Simulation summary

r2SCAN+rVV10 predicts that one HF molecule in PSG with a 1:8 P:Si atomic ratio (modeled as Si32P4O74) (one amorphous cell, at its Si8P1O9 ring bottleneck, nearest atom 2.24 Å from the center in the gas-free matrix, minimum penetrant–matrix distance H–O 1.51 Å) (remark: the glass is a bond-switching model) has a hop distance over the barrier of 5.3 Å, a maximum net displacement of a glass atom in the jump over the barrier of 0.2 Å, an ETS − E(shallower site) for that single hop at coarser settings of 0.34 eV and a single-jump Ea from the more stable side (coarser settings) of 0.61 eV.
rev-vdW-DF2 gives the band of the antisymmetric Si-H stretch of SiH2 bonded to two Si (one mode per cell) at the reacting site after the step Si2H6(g) → Si2H5* + H* (at the two atoms of one dimer (bare Si and bare Si)) on otherwise H-terminated Si(001)-2×1 (cell covering 2.4 square nanometres) (remark: the product may have lower forms) a ν̃_harm of 2117 1/cm.
DFT-LDA predicts that wurtzite GaN with Ca on 16.7% of the cation sites and Si on 16.7% of the cation sites (stress-free, one quasi-random Ga32Ca8Si8N48 cell) (remark: not checked against measurements) has a √(C33^D/ρ) of 7.61 km s⁻¹.
r2SCAN+rVV10 gives wurtzite AlN with 8.33% Ca and 4.17% V on the cation sublattice (no applied stress, one SQS realization with cell contents Al42Ca4V2N48) a √(C33^D/ρ) of 10.09 km s⁻¹.
r2SCAN on HSE06 geometries gives the Zn_Ga–Sn_In complex in monoclinic Ga1 In1 O4 Zn1 in P2/m (Ga and Zn ordered in rows, charge +1, spin 1/2, on the In site with 6 O at a mean 2.19 Å, about Cs symmetry, nucleus: Zn with 5 O at 1.96 to 2.19 Å, 2.07 Å from the atom with the most spin, mean of 2 alike) (remark: the isotropic part lacks core polarization) a ⁶⁷Zn Fermi contact parameter a of -14.0 MHz and an axial component (A∥ − A_iso)/2 of the ⁶⁷Zn hyperfine tensor of -1.37 MHz.
LC-ωPBE-D3(BJ)/SMD//B3LYP-D4 with no outer waters gives the aqueous conversion of [RuO2F3(H2O)]⁻ (distorted octahedral, triplet) to [RuO2F3]⁻ (trigonal bipyramidal, singlet) (water gained or lost referenced to the liquid) (remark: not checked against measurements) a standard Gibbs free energy change at 25 °C of 13.4 kJ/mol.
LDA + Landauer transport gives Mn substituting for Sc at the Σ5 (210)[001] symmetric tilt grain boundary in L12 Al3Sc (0.89 solute atoms per nm²) (remark: the same calculation in r2SCAN missed its lab check on pure metals' clean boundaries; what a magnetic solute adds depends strongly on the functional; may not be converged) an increase in resistance-area product over the clean boundary of 0.18 fΩ m², an AR of 1.66 fΩ m², a R̄ of 49.0 % and a Landauer conductance per unit area of 0.2944 ×10¹⁵ S/m².
PBE0-D3(BJ)//ωB97X-D3(BJ) gives the gas-phase ion-pair formation e⁻ + InCl2(StBu) → InCl(StBu)⁺ + Cl⁻ + e⁻ (remark: not checked against measurements) a thermodynamic threshold energy at 0 K of 7.27 eV.